Simulation summary

According to a collision-limit estimate on CCSD(T)//PBE0-D3(BJ), the gas-phase reaction Ca(allyl)2 → Ca(allyl) + allyl (remark: not checked against measurements; the program warned about an electronic state) has a log10(k∞,max/s⁻¹) at 400 °C of -0.2. At the HSE06 level, a Mn-on-Ti substitution (Mn_{Ti}) in tetragonal TiSrO3 (I4/mcm, #140) (charge -1, spin 2, about C1 symmetry, nucleus: Mn with 6 O at 1.92 to 2.10 Å, part of the defect and with the most spin) (remark: transition-metal guests' couplings missed their lab check; some of the distortion may be the host's own; the orbital term is left out, and may be large) shows an isotropic part of the manganese-55 hyperfine interaction of -133 MHz and a uniaxial hyperfine parameter b of manganese-55 (defined by A∥ = a + 2b) of 32.3 MHz. At the PBEsol on HSE06 geometries level, a P-on-Si substitution complexed with a B-on-C substitution (P_{Si}–B_{C}) in 4H-SiC (P6_3mc, #186) (4H polytype, charge +1, spin 1/2, on the quasi-cubic site of C and the quasi-cubic site of Si, about C1 symmetry, nucleus: Si with 3 C at 1.87 to 1.90 Å and 1 B at 2.02 Å, 2.02 Å from the atom with the most spin) (remark: the isotropic part lacks core polarization) shows a Fermi-contact hyperfine coupling a for silicon-29 of -8.53 MHz and an anisotropic HF interaction constant b for ²⁹Si (defined by A∥ = a + 2b) of -10.1 MHz. According to r2SCAN ΔSCF, an O atom (of a hydroxyl; neighbours Zn at 2.00 Å (which has 3 O), Zn at 2.10 Å (4 O), Zn at 2.20 Å (5 O); H at 0.990 Å; 0.99 Å from the defect) at interstitial H (charge -1; as a hydroxyl; nearest metals Zn at 2.3 Å, Zn at 2.4 Å, Zn at 2.6 Å, Ga at 2.6 Å and Zn at 2.6 Å) in a-GaZnO (Ga:Zn = 1:5) (remark: a learned potential made the glass; metals trap two of the electrons, and in HSE06 such forms are almost never as stable as charge +1; includes a lasting rearrangement of the glass; without the cell's charged background, about 0.2 eV higher per unit of positive charge) has an O 1s core-level shift (CLS) from the mean O binding energy in the pristine film of 0.75 eV.